crystal & space group & case & functional & remark & total magnetic moment per atom [μB/atom] \\
\hline
BaSrMn2O6 & P-6m2 & +1.2% uniaxial strain along [1-100] & r²SCAN & not the ground state & 0.60 \\
MnCu2Ti2F14 & Cm, no. 8 & - & r²SCAN & - & 0.26 \\
BaGe2V2O8 & P-3m1 & - & PBE+U & - & 0.31 \\
Cs3CoBr5 & I4/mcm, no. 140 & opposite spins on successive (101) layers & GGA-PBE & - & 0.00 \\
VSe2 & P-3m1 & +2.25% shear strain between [11-20] and [1-100] & PBE+D3(BJ) & - & 0.00 \\
CrSe2 & P-3m1 & - & r2SCAN+rVV10 & - & 0.77 \\
CrNiSe2 & P-3m1 & +1.6% uniaxial strain along [1-100] & WC & - & 0.56 \\
PtReSe4 & P3m1 & at 1.5 GPa & LDA & - & 0.14 \\
SmPtSi3 & I4mm & -1.5% biaxial strain in the (001) plane, other dimensions held & GGA-PBE & - & 1.13 \\
RbK2Mn2F7 & I4/mmm & +1.5% biaxial strain in the (001) plane, other dimensions held & r²SCAN & not the ground state & 0.83 \\
NiF2 (nickel fluoride) & P42/mnm, no. 136 & constrained to the MnF2 lattice & GGA-PBEsol & - & 0.00 \\
MnSiO3 (manganese metasilicate) & R3c, no. 161 & under 2.5 GPa & GGA-PBE & - & 1.00 \\
Bi2RuFeO6 & R3, no. 146 & under biaxial strain of -1% in the (11-20) plane & GGA-PBEsol & - & 0.39 \\
MnPtCo2 & Cmm2 & on the lattice of MnFeCo2 & GGA-PBE & - & 1.40 \\
M'-dysprosium tantalate & - & under biaxial strain of +1% in the (010) plane & GGA-PBEsol & - & 0.83 \\
Pb2CoHgO4 & P4/mmm, no. 123 & - & r²SCAN & - & 0.25 \\